{"formula": "hexagonal Ge₆MgNi₆", "sg": "P6/mmm", "case": "(10-11) surface plane, 3.8 Å thin film", "xc": "LDA", "remark": "doubtful: it includes the strain energy of another functional's geometry", "surface formation energy [J/m²]": 1.43}
{"formula": "BaZrWN4", "sg": "P21/m", "case": "(110) surface, 8.0 Å film", "xc": "HSE12s", "remark": "doubtful: it includes the strain energy of another functional's geometry", "surface formation energy [J/m²]": 0.85}
{"formula": "tetragonal AgPt", "sg": "P4/nmm", "case": "(110) surface plane, 7.9 Å thin film", "xc": "CHGNet 0.3.0 (machine-learned potential)", "surface formation energy [J/m²]": 0.80}
{"formula": "monoclinic KNaO₂Zn", "sg": "C2/c", "case": "(001) surface plane, 8.9 Å thin film", "xc": "r²SCAN+rVV10", "surface formation energy [J/m²]": 0.67}
{"formula": "tetragonal SSn", "sg": "P4/nmm", "case": "(110) surface plane, 8.8 Å thin film", "xc": "HISS", "remark": "doubtful: it includes the strain energy of another functional's geometry", "surface formation energy [J/m²]": 0.15}
{"formula": "orthorhombic AlLaMgNi", "sg": "Cmc2₁", "case": "(110) surface plane, 4.0 Å thin film", "xc": "r²SCAN", "surface formation energy [J/m²]": 1.10}
{"formula": "orthorhombic GeS₂Sc₃", "sg": "Immm", "case": "(001) surface plane, 22.3 Å thin film", "xc": "PET-OMat-S (machine-learned potential)", "surface formation energy [J/m²]": 0.95}
{"formula": "tetragonal Al₃Co₂Rh", "sg": "P4/mmm", "case": "(110) surface plane, 6.1 Å thin film", "xc": "r²SCAN", "remark": "doubtful", "surface formation energy [J/m²]": 2.21}
{"formula": "orthorhombic Br₃CdTl", "sg": "Pnma", "case": "(010) surface plane, 6.1 Å thin film", "xc": "N12", "remark": "doubtful: it includes the strain energy of another functional's geometry", "surface formation energy [J/m²]": 0.05}
{"formula": "TaPd2Cu", "sg": "P4/mmm", "case": "(110) surface, 10.0 Å film", "xc": "HSE06", "remark": "doubtful: it includes the strain energy of another functional's geometry", "surface formation energy [J/m²]": 1.88}
{"formula": "trigonal AuCo₃Sn₂", "sg": "P-3m1", "case": "(10-10) surface plane, 11.2 Å thin film", "xc": "LDA", "remark": "doubtful: it includes the strain energy of another functional's geometry", "surface formation energy [J/m²]": 2.01}
{"formula": "tetragonal Ni₄Rh", "sg": "I4/mmm", "case": "(110) surface plane, 7.2 Å thin film", "xc": "HSE06", "remark": "doubtful: it includes the strain energy of another functional's geometry", "surface formation energy [J/m²]": 1.72}
{"formula": "monoclinic In₃Mg₈", "sg": "C2/m", "case": "(100) surface plane, 14.4 Å thin film", "xc": "PET-OMat-S (machine-learned potential)", "surface formation energy [J/m²]": 0.63}
{"formula": "Ni4Cu3Al", "sg": "I4/mmm", "case": "(100) surface, 3.6 Å film", "xc": "HSE06", "remark": "doubtful: it includes the strain energy of another functional's geometry", "surface formation energy [J/m²]": 1.88}
{"formula": "orthorhombic Co₄Ni", "sg": "Immm", "case": "(010) surface plane, 3.5 Å thin film", "xc": "r²SCAN", "remark": "doubtful: it includes the strain energy of another functional's geometry", "surface formation energy [J/m²]": 2.44}
{"formula": "trigonal Co₂CuNi₂", "sg": "P-3m1", "case": "(10-10) surface plane, 4.3 Å thin film", "xc": "PET-OMat-S (machine-learned potential)", "surface formation energy [J/m²]": 2.52}